Calculated properties

Ag₆ZnAl intermetallic (P4/mmm) by DFT-r2SCAN → real dielectric function ε1(633 nm) -14, dielectric loss factor ε″ at 633 nm wavelength 8.0
BaMgAg₂In₂ intermetallic (P3̄m1) by DFT-r2SCAN → real dielectric function ε1(633 nm) -4.7, dielectric loss factor ε″ at 633 nm wavelength 15
La₄C₅ (lanthanum carbide) (Pbam) by DFT-r2SCAN → real dielectric function ε1(633 nm) 2.4, dielectric loss factor ε″ at 633 nm wavelength 8.2
Hf2V3Rh (R-3m) by DFT-r2SCAN → real dielectric function ε1(633 nm) -11, dielectric loss factor ε″ at 633 nm wavelength 31
Y₄PtSe₂S (P2/m) by DFT-r2SCAN → real dielectric function ε1(633 nm) 2.8, dielectric loss factor ε″ at 633 nm wavelength 4.6
β-MgPd₃ by DFT-r2SCAN → real dielectric function ε1(633 nm) -4.8, dielectric loss factor ε″ at 633 nm wavelength 16
CaGa₂Al₆ intermetallic (P4/mmm) by DFT-r2SCAN → real dielectric function ε1(633 nm) -18, dielectric loss factor ε″ at 633 nm wavelength 43
NbWMo intermetallic (P3m1) by DFT-r2SCAN → real dielectric function ε1(633 nm) -3.0, dielectric loss factor ε″ at 633 nm wavelength 25
BaCu2Ga2 (I4/mmm) by DFT-r2SCAN → real dielectric function ε1(633 nm) -9.6, dielectric loss factor ε″ at 633 nm wavelength 16
Sr₃Au₄In₂ intermetallic (C2/m) by DFT-r2SCAN → real dielectric function ε1(633 nm) -3.8, dielectric loss factor ε″ at 633 nm wavelength 14
Sc2PtSn (P4/mmm) by DFT-r2SCAN → real dielectric function ε1(633 nm) -3.8, dielectric loss factor ε″ at 633 nm wavelength 17
Hf₂Ni₂Ir intermetallic (P4/mbm) by DFT-r2SCAN → real dielectric function ε1(633 nm) -3.5, dielectric loss factor ε″ at 633 nm wavelength 16
Ti₆GaSb₂ (titanium gallium antimonide) (P6̄2m) by DFT-r2SCAN → real dielectric function ε1(633 nm) 0.18, dielectric loss factor ε″ at 633 nm wavelength 16
CaScMgIn (F-43m) by DFT-r2SCAN → real dielectric function ε1(633 nm) -3.1, dielectric loss factor ε″ at 633 nm wavelength 14
Cu₅Au intermetallic (Cm) by DFT-r2SCAN → real dielectric function ε1(633 nm) -11, dielectric loss factor ε″ at 633 nm wavelength 12
MnNi₂Ir intermetallic (I4̄m2) by DFT-r2SCAN → real dielectric function ε1(633 nm) -0.16, dielectric loss factor ε″ at 633 nm wavelength 36
CsCl-type UAs by DFT-r2SCAN → real dielectric function ε1(633 nm) 6.5, dielectric loss factor ε″ at 633 nm wavelength 24
MgTa₂Pd₉ intermetallic (I4/mmm) by DFT-r2SCAN → real dielectric function ε1(633 nm) 8.4, dielectric loss factor ε″ at 633 nm wavelength 30
Ca₂LaRh₂ intermetallic (Immm) by DFT-r2SCAN → real dielectric function ε1(633 nm) 5.1, dielectric loss factor ε″ at 633 nm wavelength 18
Ba₂AuIn₄Ga₃ intermetallic (P4̄m2) by DFT-r2SCAN → real dielectric function ε1(633 nm) -4.6, dielectric loss factor ε″ at 633 nm wavelength 23
BaCa2Ag2Sn2 (R-3m) by DFT-r2SCAN → real dielectric function ε1(633 nm) 10, dielectric loss factor ε″ at 633 nm wavelength 20
Pd₂InTe₃ (palladium indium telluride) (P3̄m1) by r2SCAN+rVV10 → real dielectric function ε1(633 nm) -11, dielectric loss factor ε″ at 633 nm wavelength 25
TaNbS (tantalum niobium sulfide) (P4/nmm) by DFT-r2SCAN → real dielectric function ε1(633 nm) -3.1, dielectric loss factor ε″ at 633 nm wavelength 17
MgMnRh2C (P4/mmm) by DFT-r2SCAN → real dielectric function ε1(633 nm) 6.7, dielectric loss factor ε″ at 633 nm wavelength 20
Co₃Pt intermetallic (Pmmm) by DFT-r2SCAN → real dielectric function ε1(633 nm) -10, dielectric loss factor ε″ at 633 nm wavelength 24
BaPd₂Pt intermetallic (R3̄m) by DFT-r2SCAN → real dielectric function ε1(633 nm) 1.6, dielectric loss factor ε″ at 633 nm wavelength 20
ScIr2Zn (P4/mmm) by DFT-r2SCAN → real dielectric function ε1(633 nm) -8.9, dielectric loss factor ε″ at 633 nm wavelength 22
YSc₂As₃ (yttrium scandium arsenide) (Immm) by DFT-r2SCAN → real dielectric function ε1(633 nm) 8.8, dielectric loss factor ε″ at 633 nm wavelength 13
TiRhIr₆ intermetallic (Fm3̄m) by DFT-r2SCAN → real dielectric function ε1(633 nm) -12, dielectric loss factor ε″ at 633 nm wavelength 45
Zr₉Mo₄Ni intermetallic (P6₃/mmc) by DFT-r2SCAN → real dielectric function ε1(633 nm) -3.3, dielectric loss factor ε″ at 633 nm wavelength 27
TaMoSe₄ (tantalum molybdenum selenide) (P6̄m2) by r2SCAN+rVV10 → real dielectric function ε1(633 nm) 14, dielectric loss factor ε″ at 633 nm wavelength 5.5
CsRb₄NaBi₂ intermetallic (P6̄m2) by r2SCAN+rVV10 → real dielectric function ε1(633 nm) 8.9, dielectric loss factor ε″ at 633 nm wavelength 6.4